Computed values

At the r2SCAN level, NbSiSe (P4/nmm, #129) shows a mean density of states in a window of roughly ±0.2 eV centred on E_F of 0.391 states/eV per atom.